DFT results

| Compound | Case | Functional | Remark | Net s spin on the atom (in its PAW sphere) [electrons] | Net p spin on the atom (in its PAW sphere) [electrons] | Net d spin on the atom (in its PAW sphere) [electrons] |
|---|---|---|---|---|---|---|
| a-InGaZnO4 | Ga atom (neighbours O at 1.88, 1.91, 1.95, 1.99 and 2.17 Å; nearest metal Zn at 3.07 Å; 4.42 Å from the defect) at an O vacancy (charge +1; the missing O was bonded to 3 In and 1 Ga; nearest metals In at 2.1 Å, In at 2.2 Å, In at 2.3 Å, Ga at 2.3 Å and Ga at 3.3 Å) | DFT-r2SCAN | a learned potential made the glass; it may ionize in a larger cell; this form is never the stable one in HSE06 | 0.005 | 0.004 | 0.001 |